Computed values

According to r²SCAN, Cr substituting for Cu in chalcostibite CuSbS2 (space group Pnma) (1 in 8) has a lattice constant a of 6.111 Å, a lattice constant b of 3.802 Å, a lattice constant c of 14.62 Å, a mean distance from the doped site to its 4 nearest neighbours of 2.403 Å and a change in volume per atom of 1.053 %.

According to r2SCAN+rVV10, Co substituting for Cu in CuSiO3 (space group P21/m) (1 in 6) (remark: not the ground state) has a lattice constant a of 2.840 Å, a lattice constant b of 8.620 Å, a lattice constant c of 4.611 Å, a mean distance from the doped site to its 4 nearest neighbours of 1.945 Å and a change in volume per atom of 1.080 %.

At the HSE06+D3(BJ) level, Hf2TiS4Se2 (space group P-3m1) shows a theoretical widest gap near the Fermi level of 0.616 eV and a theoretical gap between filled and empty levels of 0.616 eV.

At the HSE level, a neutral lead vacancy (11-fold site) in Pb4F7I (space group Cmcm) (24 atoms/cell) (remark: doubtful: the cell's symmetry or starting geometry may have kept it from a lower structure) shows a mean outward shift of the defect site's first shell of neighbours of 0.097 Å and a largest shift of a host atom of 0.572 Å.